the RPA on parting layers (on PBEsol's orbitals, with optB86b-vdW's spacing and relaxation) run on β-InSe in P6_3/mmc, hexagonal finished: ACFDT-RPA exfoliation energy E_exf = 14.3 meV/Å^2